Simulation summary

| Compound | Space group | Functional | Result |
|---|---|---|---|
| Ag$_2$TiBr$_6$ | C2 | r2SCAN+rVV10 | volume 28.2 Å³/atom |
| Cs$_3$As | Fm-3m | r2SCAN+rVV10 | energy of formation -0.46 eV/atom |
| La$_2$MgBi$_2$I$_2$ | R-3m | HSE06 | calculated least direct gap 1.49 eV |
| Mn$_3$Ni$_2$Al | Cmmm | r2SCAN | density 6.53 g/cm³; energy above competing phases 62 meV/atom; cohesive energy 4.04 eV/atom; states at Fermi level 0.35 per eV per atom |